Simulation summary

AlZnNO (Pca2<sub>1</sub>, #29) | DFT (r2SCAN) | median optical excitation energy: 9.493 eV
SrGaNbO5 (C2/c) | hybrid DFT (HSE06) | median optical excitation energy: 10.11 eV
YBiMo2N6 (C2/c) | DSH | median optical excitation energy: 5.734 eV
cassiterite (stannic oxide) | TPSS | median optical excitation energy: 8.231 eV
Li2SiS3 (Imm2) | DFT (r2SCAN) | median optical excitation energy: 7.662 eV
SrScAgTe2Se (Cmc21) | hybrid DFT (HSE06) | median optical excitation energy: 4.646 eV
CsHg2TlSe4 (I222) | PBEsol+D3(BJ) | median optical excitation energy: 3.581 eV
Ag<sub>2</sub>CuLiCl<sub>4</sub> (I-42m, #121) | r²SCAN0 | median optical excitation energy: 11.34 eV
Ag<sub>3</sub>AsO<sub>4</sub> (silver orthoarsenate) (R3c, #161) | DFT (r2SCAN) | median optical excitation energy: 6.292 eV
TeSeO<sub>4</sub> (Pmc2<sub>1</sub>, #26) | evGW@r²SCAN | median optical excitation energy: 9.034 eV
GaAl<sub>3</sub>Se<sub>2</sub>S<sub>2</sub>Te<sub>2</sub> (P1, #1) | hybrid DFT (HSE06) | median optical excitation energy: 6.497 eV | ΔE<sub>mix</sub> vs. Cc Ga<sub>2</sub>SeSTe and Cc Al<sub>2</sub>SeSTe: 3.800 meV/atom
Be<sub>3</sub>Hg<sub>2</sub>Se<sub>3</sub>Te<sub>2</sub> (Cm, #8) | mTASK | median optical excitation energy: 5.929 eV
CsRb2Au3SbAs (Cm) | hybrid DFT (HSE06) | median optical excitation energy: 3.645 eV
Zn<sub>2</sub>MgSe<sub>2</sub>S (Cm, #8) | PBE0 | median optical excitation energy: 7.675 eV
In3GaAl2As2Sb4 (P1) | hybrid DFT (HSE06) | median optical excitation energy: 3.873 eV
CsSr2SbO5 (Immm) | mBJ | median optical excitation energy: 10.60 eV
SrZrO3 (Pnma) | DFT (r2SCAN) | median optical excitation energy: 8.932 eV
Ag<sub>2</sub>B<sub>2</sub>SSe<sub>3</sub> (P1, #1) | TASK | median optical excitation energy: 6.191 eV
Mg2AgGaS4 (Fmm2) | evGW0@r²SCAN | median optical excitation energy: 8.220 eV
ReLaNa<sub>2</sub>N<sub>4</sub> (C2, #5) | DFT-PBEsol | median optical excitation energy: 4.768 eV
Au<sub>2</sub>BaGeS<sub>2</sub>Se<sub>2</sub> (P2<sub>1</sub>2<sub>1</sub>2, #18) | hybrid DFT (HSE06) | median optical excitation energy: 6.254 eV
CsKTeCl4I2 (I-4m2) | DFT-PBEsol | median optical excitation energy: 4.504 eV | ΔE<sub>mix</sub> vs. I4/mmm Cs<sub>2</sub>TeCl<sub>4</sub>I<sub>2</sub> and I4/mmm K<sub>2</sub>TeCl<sub>4</sub>I<sub>2</sub>: 3.176 meV/atom
Fe2Si3Ge5As3P5 (P1) | DFT-PBEsol | median optical excitation energy: 3.165 eV | ΔE<sub>mix</sub> vs. P1 Fe<sub>2</sub>Si<sub>8</sub>As<sub>3</sub>P<sub>5</sub> and P1 Fe<sub>2</sub>Ge<sub>8</sub>As<sub>3</sub>P<sub>5</sub>: 9.739 meV/atom
CuInLaTlCl<sub>6</sub> (R3, #146) | hybrid DFT (HSE06) | median optical excitation energy: 7.772 eV